First-principles data

the polar Pca2₁ phase of ZrO₂ with 12.5 cat.% Ce ((111) epitaxial film, 0% biaxial strain, alloy modeled by one Zr₂₈Ce₄O₆₄ SQS) was studied in r2SCAN+rVV10, where its mean polar displacement of the anions from their fluorite sites equals 0.262 Å. orthorhombic Pca2_1 Hf₀.₅Zr₀.₅O₂ with La and Ce on 6.25% and 3.12% of the cation sites and compensating V_O on 1.56% of the O sites (cell and ions relaxed to zero stress, single Zr₁₅Hf₁₄La₂CeO₆₃ SQS cell) was studied in r2SCAN+rVV10, where its mean polar displacement of the anions from their fluorite sites equals 0.261 Å.